| compound | space group | system | method | remark | result |
|---|---|---|---|---|---|
| Rb2MnF6 | P63mc | spins alternating (0001) planes | LDA+U | - | largest local spin magnetic moment μ_spin 2.877 μB |
| NiSnCl6 | R-3, No. 148 | - | DFT (PBEsol) | - | largest local spin magnetic moment μ_spin 1.373 μB |
| CuCrO4 | Cmcm, No. 63 | +0.8% uniaxial strain along [100] | hybrid DFT (HSE06) | - | largest local spin magnetic moment μ_spin 0.779 μB |
| BaFeS2O8 | P-3m1, No. 164 | +1.5% uniaxial strain along [0001] | DFT (PBEsol) | - | largest local spin magnetic moment μ_spin 3.496 μB; E(ε) − E(0) 0.572 meV per atom; uniaxial stress (+ tensile, − compressive) 0.861 GPa |
| HgMnCl6 | C2/m, No. 12 | - | SCAN+rVV10 | - | largest local spin magnetic moment μ_spin 2.920 μB |
| BaCaMnO4 | I4mm, No. 107 | - | vdW-DF | - | largest local spin magnetic moment μ_spin 2.549 μB |
| Co2CrGaO6 | R3, No. 146 | +0.8% biaxial strain in the (0001) plane | HSE03 | - | largest local spin magnetic moment μ_spin 2.823 μB; median energy of optical excitations 4.333 eV |
| RuAgF6 | R-3 | - | hybrid DFT (HSE06) | - | largest local spin magnetic moment μ_spin 2.269 μB |
| CdMnTe2 | R3m, No. 160 | - | PBE0 | not the ground state | largest local spin magnetic moment μ_spin 4.528 μB |
| MnGe4S5 | I4, No. 79 | spins alternating (110) planes | hybrid DFT (HSE06) | - | largest local spin magnetic moment μ_spin 4.497 μB |
| Cs2VBr4I2 | I4/mmm, No. 139 | - | PBEsol+SOC | - | largest local spin magnetic moment μ_spin 1.169 μB; largest orbital moment magnitude on any atom 0.125 μB |
| HfTiVS6 | P312, No. 149 | - | sX-LDA | - | largest local spin magnetic moment μ_spin 1.956 μB |